1. Au6InBi5 in R32: HSE volume 25 Å³ per atom
2. Ta3Nb5C6Si2 in P3m1, W substituting for Ta (site 3 of 3), doped with 16.7% tungsten: r2SCAN-L density of states within about 0.4 eV of the Fermi level 0.403 states/eV per atom
3. Ba5Se3STe in Imm2: HSE formation energy -2.2 eV per atom
4. Mg3CdCu6Si2 in P3m1: r²SCAN density 6.112 g/cm³, mean distance to the nearest neighbour 2.562 Å, lattice constant a 4.999 Å, lattice constant c 7.818 Å, mean distance from Mg to its 16 nearest neighbours 2.920 Å, mean distance from Cd to its 16 nearest neighbours 2.924 Å